First-principles data

| Compound | Symmetry | System | Method | Theoretical band gap [eV] |
|---|---|---|---|---|
| trigonal Hf<sub>3</sub>Pt<sub>2</sub>SSe<sub>9</sub> | P3m1 | +0.5% uniaxial strain along [1-100] | HSE | 0.7 |
| monoclinic BaBi<sub>2</sub>O<sub>4</sub> | C2/m | - | PBEsol+D3(BJ) | 2.6 |
| AlBNP | Pmc21 | +3% biaxial strain in the (001) plane | HSE | 1.1 |
| rhombohedral HfZrCN | R3m | - | GGA-PBEsol | 0.0 |
| monoclinic In<sub>3</sub>N<sub>2</sub> | C2/m | - | r²SCAN+D3(BJ) | 0.0 |
| tetragonal Mg<sub>2</sub>AgAu<sub>4</sub> | I4/mmm | - | HSE | 0.0 |
| tetragonal AgAuIn<sub>4</sub> | P4/mmm | on the lattice of NiAuIn4 | HSE | 0.0 |
| orthorhombic HfAu<sub>4</sub>Si | Cmmm | - | HSE | 0.0 |